DFT results

At the r²SCAN level, Sc-site Cu in C-type scandium sesquioxide (on the 8a site with 6 O neighbours at a mean 2.12 Å) shows a dNN(Cu–O) at q = +2 of 1.95 Å, a Δr(Cu) from the lattice site, q = +2 of 0.00 Å, a dNN(Cu–O) at q = +1 of 1.95 Å, a Δr(Cu) from the lattice site, q = +1 of 0.00 Å, a dNN(Cu–O) at q = 0 of 2.05 Å and a Δr(Cu) from the lattice site, q = 0 of 0.00 Å.